First-principles data

| Compound | Space group | Functional | Minimum distance from Pb to its nearest neighbors [Å] | Maximum first-shell bond length around lead [Å] |
|---|---|---|---|---|
| monoclinic Rb₂Na₂Pb₄SbAs₃ | Cm, No. 8 | HSE | 2.801 | 2.987 |